Simulation summary

Mo2B (#162); DFT (PBEsol) (remark: without LO-TO splitting); highest Γ-point phonon frequency 718 cm⁻¹